* monoclinic AuAgPS3 (C2): hybrid DFT (HSE06) theoretical minimum direct band gap 1.77 eV
* hexagonal NiGd2SiI (P6_3mc): r²SCAN+rVV10 (remark: the magnetic order is undecided) magnetic moment 3.00 Bohr magnetons per atom
* BaAuTeF (P4/nmm): r²SCAN+rVV10 enthalpy of formation -2.09 eV per atom
* Zr2BeC2 (P63/mmc): DFT (r2SCAN) enthalpy of formation -0.77 eV per atom